First-principles data

formula	symmetry	case	theory	remark	result
MoP	P-6m2	interstitial F, most stable site, F next to 3 Mo and 6 P, F taken from HF with release of H2	RPBE on rescaled r²SCAN geometries	not checked against measurements	heat of solution without zero-point correction 4.07 eV; dissolution energy with r2SCAN zero-point correction 4.04 eV
cubic C1 Zr1	Fm-3m	C-site Ir (Ir_C)	optB86b-vdW on r²SCAN geometries	not checked against measurements	heat of solution of iridium (references: bulk Ir, diamond-phase carbon) 4.97 eV
cubic Al2 Au1	Fm-3m	Au-site Sb (Sb_Au)	optB86b-vdW on r²SCAN geometries	not checked against measurements	dissolution energy of Sb with elemental bulk Sb and Au as reference states 2.11 eV
hexagonal N1 V1	P-6m2	N-site Pt (Pt_N)	RPBE on r²SCAN geometries	not checked against measurements; may not be converged with the cell's size	dissolution energy of Pt with bulk Pt and N2 as reference states 8.84 eV
Ni2Al3	P-3m1	P trapped at a vacancy of Ni, P next to 8 Al and 3 Ni, including the vacancy's formation, P taken from PH3 with release of H2, removed Ni referred to the pure element	r²SCAN+rVV10 on rescaled r²SCAN geometries	not checked against measurements	heat of solution without zero-point correction 1.85 eV; dissolution energy with r2SCAN zero-point correction 1.65 eV
extra Ti atom in amorphous SiOₓ with x = 1.5	-	q = +2, midgap Fermi level, mean over the most stable site in each supercell	DD-PBE0 on r²SCAN geometries	not checked against measurements; the glass is a bond-switching model; the glass settled further in some cells	dissolution energy with respect to a free Ti atom -1.96 eV
hexagonal Si3 Ti5	P6_3/mcm	Si-site Ca (Ca_Si)	PBEsol on r²SCAN geometries	not checked against measurements	dissolution energy of Ca with elemental bulk Ca and Si as reference states 6.06 eV
cubic Al1 Ni1	Pm-3m	Al-site Sc (Sc_Al)	PBEsol on r²SCAN geometries	not checked against measurements	dissolution energy of Sc with elemental bulk Sc and Al as reference states 0.53 eV
one extra W atom in amorphous SiC:H containing 42% H	-	q = +1, midgap Fermi level, mean over the most stable site in each supercell	DD-PBE0 on r²SCAN geometries	not checked against measurements; the glass is a bond-switching model; an electronic state is unsure	dissolution energy with respect to a free W atom -3.52 eV
tetragonal N3 Ta4	I4/mmm	N-site Sn (Sn_N), B1-derived structure with ordered vacancies, energetically preferred inequivalent site	PBEsol on r²SCAN geometries	not checked against measurements	dissolution energy of Sn with bulk Sn and N2 as reference states 10.56 eV
cubic Hf1 N1	Fm-3m	Hf-site Sc (Sc_Hf), chemical potentials bounded by the elemental phases or spontaneous vacancy formation, competing compounds not considered	PBEsol on r²SCAN geometries	not checked against measurements	defect formation energy of dissolved Sc, Hf-rich chemical potentials, bulk Sc reference -1.19 eV; defect formation energy of dissolved Sc, N-rich chemical potentials, bulk Sc reference -3.08 eV
amorphous ZrO2 with one added Ga atom	-	q = +3, midgap Fermi level, mean over the most stable site in each supercell	PBEsol on r²SCAN geometries	not checked against measurements; a learned potential made the glass	formation energy in the Ga-rich limit (bulk Ga reference) -1.51 eV; dissolution energy with respect to a free Ga atom -4.57 eV